ReMoSbS2 (Pm, #6); DFT-PBEsol; atomic volume: 18.2 A^3/atom
TaSiC2 (P6_3mc, #186); DFT-PBE; density of states within about 0.4 eV of the Fermi energy: 0.276 states/eV per atom
α-Ga2O3(0001) surface, 4.5 Å film; r²SCAN+rVV10 (remark: doubtful: it includes the strain energy of another functional's geometry); surface energy σ: 1.55 J/m2
ZnInAlO4 (Imma, #74); PBE+D3(BJ) (remark: doubtful); orientationally averaged effective hole mass (harmonic average): 1.335 m0
Pd3PtS4 (Fmmm, #69); DFT (r2SCAN); atomic volume: 18.8 A^3/atom
MoAs2 (C2/m, #12); PET-MAD-S 1.6 (machine-learned potential); E_f: -0.30 eV per atom
brucite-type H2NiO2, neutral point defect V_H, 45-atom cell; r²SCAN+rVV10; avg. 1NN radial relaxation around the defect (+ outward, − inward): 0.048 angstrom; maximum host-atom displacement Δr_max: 0.448 angstrom
ordered Al0.5In1.5O3 (R3, #146), neutral point defect V_In (site 3 of 3), 40-atom cell; DFT-PBE; total spin moment m_s of the cell: 2.998 μB; highest spin moment of any atom: 0.399 μB
SnGe2SiO8 (C2); MACE-MPA-0 (machine-learned potential); Hill shear modulus: 22.24 GPa; E_VRH: 45.85 GPa; Γ-point frequency of the computational cell's topmost phonon branch: 987.6 cm-1; VRH Poisson's ratio: 0.031; polycrystalline P-wave velocity: 3.657 km/s; aggregate shear-wave velocity V_S: 2.544 km/s
InGaAl2Sb4 (Cm), (010) surface, 6.6 Å film; PBE+D3 (remark: doubtful: so small a gap may close between the k-points); calculated band gap: 0.04 eV
orthorhombic Ca2Ge(010) surface, 9.6 Å film; DFT (LDA); ionization energy: 2.36 eV
Pd5PtGe3(010) surface (Amm2, #38), 17.3 Å film; DFT-PBEsol; surface energy σ: 1.54 J/m2
cubic Ag2O(111) surface (Pn-3m, #224), 5.6 Å film; DFT-PBE; E_vac − E_CBM: 4.72 eV
Ge4N4OS (Cm, #8), neutral point defect V_Ge (4-fold site), 30-atom cell; DFT (LDA); avg. 1NN radial relaxation around the defect (+ outward, − inward): -0.005 angstrom; maximum host-atom displacement Δr_max: 0.246 angstrom
W(110) surface (Im-3m, #229), 11.3 Å film; SevenNet-l3i5 (machine-learned potential); surface energy σ: 3.32 J/m2 [experimental value: W (Im-3m): mean surface energy 2.8 J/m² (crystal-vapor)]
ZrSi2-type HfSi2; DFT-PBE; density of states within about 0.2 eV of the Fermi energy: 0.242 states/eV per atom
Sb4SeSTe4, sheet; DFT-PBEsol; mean nearest-neighbour distance: 2.881 angstrom; z_max − z_min of the atomic positions: 7.249 angstrom; length of lattice vector a: 4.134 angstrom; cell length b: 7.167 angstrom; mean separation ⟨d⟩ between selenium and its 3 closest neighbors: 2.806 angstrom; mean separation ⟨d⟩ between sulfur and its 3 closest neighbors: 2.680 angstrom
Li3LaCSe (Cm); hybrid DFT (HSE06); calculated maximum gap around the Fermi energy: 2.450 eV; calculated energy separation between the highest filled and lowest empty states: 2.450 eV
WGeSi(010) surface (Cmcm, #63), 4.0 Å film; DFT (r2SCAN) (remark: doubtful); density of states within about 0.2 eV of the Fermi energy: 0.379 states/eV per atom
BiSbSe2Te (R3m, #160), point defect Cd_Bi, 1 in 7; PBE+D3(BJ); length of lattice vector a: 4.142 angstrom; cell parameter along the c axis: 28.85 angstrom; mean dopant–neighbour distance over the 6 closest atoms: 2.987 angstrom; volumetric strain based on volume per atom: -1.155 %
GaBN2(11-20) surface (P3m1, #156), 5.7 Å film; DFT-PBEsol; surface energy σ: 0.38 J/m2
cristobalite-type BPO4, neutral point defect V_B, 48-atom cell; DFT (r2SCAN); total spin moment m_s of the cell: 3 μB; highest spin moment of any atom: 0.462 μB
PtPdGeSi(110) surface (Pmc2_1, #26), 9.3 Å film; DFT-PBEsol; density of states within about 0.2 eV of the Fermi energy: 0.353 states/eV per atom
delta-WN (P-6m2), (11-20) surface, 8.5 Å film; PW91; density of states within about 0.2 eV of the Fermi energy: 0.492 states/eV per atom
MnFePdNi (Ama2); DFT-PBE; density of states within about 0.2 eV of the Fermi energy: 1.002 states/eV per atom; DOS spin polarization near E_F: -64.80 %; highest spin moment of any atom: 3.516 μB
ordered MgGe0.5Si0.5N2 (P2_1, #4), neutral point defect V_Mg (site 2 of 2), 32-atom cell; DFT-PBE; calculated maximum gap around the Fermi energy: 2.881 eV; calculated energy separation between the highest filled and lowest empty states: 0.000 eV
LaMo6S8 (R-3), neutral La interstitial, 30-atom cell; DFT (r2SCAN) (remark: doubtful: the average over energy may be far from the value at the Fermi level itself, and can even change the other way); density of states within about 0.4 eV of the Fermi energy: 0.141 states/eV per atom
β-Ge3N4 (P6_3/m, #176), neutral point defect Cu_i, 28-atom cell, Ge-rich; DFT-PBEsol (remark: doubtful: it includes the strain energy of another functional's geometry); ΔE_f: 3.28 eV
rock-salt PbTe(001) surface (Fm-3m, #225), 6.4 Å film; PW91; E_vac − E_CBM: 3.11 eV [experimental value: PbTe (Fm-3m): electron affinity 4.6 eV]
Bi2Se (P-3m1, #164), neutral point defect V_Se (6-fold site), 36-atom cell; DFT-PBEsol (remark: doubtful); density of states within about 0.4 eV of the Fermi energy: 0.398 states/eV per atom
ordered Hf0.5Zr0.5O2 (I4_1/a, #88); DFT-PBEsol; length of lattice vector a: 5.054 angstrom; cell parameter along the c axis: 10.30 angstrom; crystallographic density D_x: 8.421 g/cm³; mean nearest-neighbour distance: 2.064 angstrom; minimum nearest-neighbour distance: 2.060 angstrom
CdMgCl4 (C2/m), sheet, 2 layers; PBEsol+D3(BJ); calculated lowest direct band-gap energy E_dir: 4.157 eV